Simulation summary

At the r2SCAN+rVV10 level, monoclinic RbY5Te14 (C2/c) shows a calculated band gap of 0.0 eV.
At the G0W0 with spin-orbit coupling level, orthorhombic Ca2Bi2O7 (Imma) shows a calculated band gap of 2.2 eV.
According to an optimally tuned hybrid, orthorhombic ordered Sc0.25Al0.75N (Cmmm) has a calculated band gap of 3.2 eV.
According to r²SCAN, GaSiAs (Pmn21) has a calculated band gap of 1.1 eV.
At the HSE level, ThSiS4 (I41/amd) shows a calculated band gap of 2.6 eV.
At the HSE level, tetragonal Ag2ZnO2 (P4_12_12) shows a calculated band gap of 1.3 eV.
At the r²SCAN level, monoclinic LiCa6Nb16O32 (P2) shows a calculated band gap of 0.0 eV.
According to HSE, monoclinic Cd2Ge2AsP3 (C2) has a calculated band gap of 1.4 eV.